We ran Boltzmann equation in r²SCAN+U+rVV10 on MoI3 (space group P6_3/mcm) (remark: without scattering by spins) and found that its minimum over directions of the lattice thermal conductivity κ_l at 300 K from Boltzmann transport using r2SCAN with a Hubbard U correction is 0.48 W/(m K), its r2SCAN+U Boltzmann-transport phonon thermal conductivity anisotropy factor (highest/lowest direction) at T = 300 K is 12.43 and its average lattice thermal conductivity at 300 K (dispersion-corrected r2SCAN+U) is 2.33 W/(m K).